r2SCAN + spin-orbit coupling run on hexagonal ordered MoSe1.5S0.5 (P-6m2, No. 187), mobile holes (h⁺) (remark: The undoped crystal's own electrons and holes change the coefficient by 10 μV/K or more up to 10¹⁹ per cm³ at 600 K and up to 10¹⁹ at 900 K, and the second set's often at heavier doping and lower temperature too. Those values, of which some even have their sign reversed, hang on the gap, and on giving electrons and holes the same relaxation time. r2SCAN usually makes a gap too narrow) finished: peak thermoelectric power factor per relaxation time at 300 K = 5.9 ×10¹⁰ W/(m K² s), peak thermoelectric power factor per relaxation time at 600 K = 20 ×10¹⁰ W/(m K² s), peak thermoelectric power factor per relaxation time at 900 K = 37 ×10¹⁰ W/(m K² s)
r2SCAN + spin-orbit coupling run on monoclinic Ge3TeSe2 (P21/m, No. 11), n-type carriers (remark: The undoped crystal's own electrons and holes change the coefficient by 10 μV/K or more up to 10¹⁸ per cm³ at 300 K, up to 10¹⁹ at 600 K and up to 10²⁰ at 900 K, and the second set's often at heavier doping and lower temperature too. Those values hang on the gap, and on giving electrons and holes the same relaxation time. r2SCAN usually makes a gap too narrow. HSE06 gives these bands a gap of 0.42 eV) finished: peak thermoelectric power factor per relaxation time at 300 K = 19 ×10¹⁰ W/(m K² s), peak thermoelectric power factor per relaxation time at 600 K = 48 ×10¹⁰ W/(m K² s), peak thermoelectric power factor per relaxation time at 900 K = 74 ×10¹⁰ W/(m K² s)